| Crystal | Case | Theory | Remark | Result |
|---|---|---|---|---|
| ZrO₂(-111) (monoclinic, hydroxylated, bridging OH at 4.5 nm⁻²) | O atom (bonded to N, and to Zr of the surface) of intact adsorbed N2O, surface coverage 0.75 nm⁻² | r2SCAN+rVV10 | - | d_O-N 1.19 angstrom; distance from adsorbate O to the bonded surface Zr atom 2.60 angstrom; height above the topmost non-hydrogen atom of the adsorbate-free surface 0.9 angstrom |
| aminated (001)-oriented monoclinic HfO₂ with surface densities of 3.8 nm⁻² for bridging NH₂ and 3.8 nm⁻² for bridging OH | surface O atom (bonded to N and 2 Hf; accepting an H bond from O; 0.6 Å below the adsorbate-free surface's top heavy atom) beside reacted ClF3 (split into ClF (with no bond to the surface) and 2 × F (on Hf)), surface coverage 0.95 nm⁻² | r2SCAN+rVV10 | the surface is metastable, as it has a lower form; other products may be lower | d_O-N 1.45 angstrom; shortest O–Hf bond length 2.16 angstrom; longest O–Hf bond length 2.33 angstrom; H-to-acceptor distance in the hydrogen bond received from oxygen 1.78 angstrom |